Simulation summary

At the DD-PBE0 on r²SCAN geometries level, an Zn atom inserted into amorphous MgAl2O4 (charge +2, mean over cells) (remark: not checked against measurements; a learned potential made the glass; a lower path may be missing) shows a barrier to migrate 10 Å from its lowest site of 1.88 eV. At the r2SCAN meta-GGA level, a substitutional Mg atom (Mg(Ta)) in bcc tantalum (remark: the same calculation in PBEsol missed its lab check) shows an isotropic principal value of the elastic dipole (positive if it expands the crystal) of 2.0 eV.